Simulation summary

[HSE06] ZnGaAlSe3Te (P1), Sb substituting for Te, 1 in 5: a-axis lattice constant = 5.706 Å, b = 5.738 Å, lattice constant c = 6.769 Å, average of the 3 shortest interatomic distances from the doping site = 2.622 Å, relative variation of the volume per atom = 0.294 %
[r2SCAN] SrYCuSeTe2 (Cmcm), Ni substituting for Cu, 1 in 6: a-axis lattice constant = 4.265 Å, b = 14.42 Å, lattice constant c = 10.80 Å, average of the 4 shortest interatomic distances from the doping site = 2.562 Å, relative variation of the volume per atom = -0.225 %
[r2SCAN] orthorhombic Ge4HfLa2Pt3 (C222), silicon dopant on a germanium site (site 1 of 3), 1 in every 12 substituted: a-axis lattice constant = 6.097 Å, b = 6.102 Å, lattice constant c = 10.83 Å, average of the 4 shortest interatomic distances from the doping site = 2.438 Å, relative variation of the volume per atom = -0.464 %
[r2SCAN] monoclinic Cd4S7TeZn4 (Pm): a-axis lattice constant = 9.664 Å, b = 4.011 Å, lattice constant c = 9.664 Å